| Crystal | Case | Method | Remark | Product-state energy referenced to the isolated neutral passivated defect and gaseous H2O [eV] |
|---|---|---|---|---|
| SiO2 layer on Si(001) | Si dangling bond (backed by three Si, a centre of the Pb family) near the interface, 0.9 Å into the Si from interface 1, total charge 0, reaction: Si-Cl + H2O → Si-OH + HCl | DFT-HSE06 | one path at one site in one model; the products have a lower arrangement; not checked against measurements | 1.62 |
| dangling bond of Ge3≡Ge• type near the Ge(001)/GeO2 interface | 0.9 Å into the Ge from interface 1, total charge 0, reaction: Ge-Cl + H2O → Ge-OH + HCl | HISS | one path at one site in one model; the products have a lower arrangement; not checked against measurements | 0.75 |